DFT results

PBE gives OsSb2 (Pa-3) a net moment of 0.00 μB/atom.